DFT results

## HfVO4 [Cmmm], 1 + 1 superlattice
GGA-PBEsol results
atomic volume: 11.0 Å³/atom

## Au3CuSb4 (gold copper antimonide) [P2/m, no. 10]
r²SCAN results
atomic volume: 22.6 Å³/atom

## HfTiPd2Cd2Zn2 [Pmm2, no. 25], (1+1) SL
GGA-PBEsol results
atomic volume: 16.6 Å³/atom

## BaSrTi2O6 (barium strontium titanium oxide) [P4/mmm, no. 123], (2+2) SL
rigid-ion Morse (force field) results
atomic volume: 12.5 Å³/atom

## CuRh intermetallic [R-3m, no. 166], (1+1) SL
GGA-PBE results
atomic volume: 13.3 Å³/atom

## ZrTiTa2W2 [Pmma], 1 + 1 superlattice
r²SCAN results
atomic volume: 18.0 Å³/atom

## Ta2HfNbV2C4 [Pc, no. 7], (2+2) SL
MACE-MPA-0 (machine-learned potential) results
atomic volume: 12.3 Å³/atom

## Sc2PBi [R-3m, no. 166]
GGA-PBE results
atomic volume: 22.7 Å³/atom

## Zn4Se2TeS [Pm], 2 + 2 superlattice
GGA-PBEsol results
atomic volume: 22.8 Å³/atom

## ZrNbCN [P4mm, no. 99], (4+4) SL
MACE-MPA-0 (machine-learned potential) results
atomic volume: 11.9 Å³/atom

## HfTiSi2 (hafnium titanium silicide) [P21/m, no. 11]
PET-OMat-S (machine-learned potential) results
atomic volume: 16.1 Å³/atom

## ZrTaGe2Si2 [P2, no. 3], (2+2) SL
PET-MAD-S 1.6 (machine-learned potential) results
atomic volume: 16.2 Å³/atom

## Zn4TeSeS2 [P-4m2, no. 115], (1+1) SL
Stillinger-Weber (force field) results
atomic volume: 23.0 Å³/atom

## AlGaCO [R3m], 4 + 4 superlattice
MACE-MPA-0 (machine-learned potential) results
atomic volume: 12.2 Å³/atom

## TaSSe [P-6m2, no. 187]
PBE+D3(BJ) results
atomic volume: 19.7 Å³/atom

## LaThAg4 intermetallic [P6/mmm, no. 191], (1+1) SL
PET-OMat-S (machine-learned potential) results
atomic volume: 24.1 Å³/atom